| crystal | symmetry | functional | E_form [eV atom⁻¹] | measured |
|---|---|---|---|---|
| FeRu₂OsGeSi₃ | No. 4 | r2SCAN | -0.4 | - |
| PdAg₂ intermetallic | No. 12 | r2SCAN | -0.1 | - |
| LuYO₃ (lutetium yttrium oxide) | No. 194 | r²SCAN+rVV10 | -3.8 | - |
| CuGaGe2P4 | I-4 | r²SCAN+rVV10 | -0.2 | - |
| K₅LaBi₄Te₁₀ (potassium lanthanum bismuth telluride) | No. 12 | r²SCAN+rVV10 | -0.9 | - |
| Hf₄Pb₂C₃ (hafnium lead carbide) | No. 166 | r2SCAN | -0.8 | - |
| CuZn₂Al intermetallic | No. 25 | r2SCAN | -0.1 | - |
| Zr4Pt13Au3 | C2/m | r2SCAN | -0.9 | - |
| TiO₂ (titanium oxide) | No. 60 | r2SCAN | -3.3 | TiO2 (rutile, P42/mnm): formation enthalpy = -944.6 kJ/mol (298 K) |
| KMo₂O₅ (potassium molybdenum oxide) | No. 71 | r²SCANh | -1.9 | - |
| CdTi9S16 | P-3m1 | r2SCAN | -1.5 | - |
| Dion–Jacobson RbLaTa₂O₇ | - | HSE06 | -3.0 | - |
| Ni5Pd | Cmmm | r2SCAN | 0.0 | - |
| Sr₄Pb₄FeAl₃V₄O₂₄ | No. 215 | HSE06 | -2.3 | - |
| LaAg₁₃Al₁₂O₂₆ (lanthanum silver aluminum oxide) | No. 148 | r2SCAN | -2.1 | - |
| Bi5Ti2Ta15Nb2O54 | P1 | r²SCANh | -2.8 | - |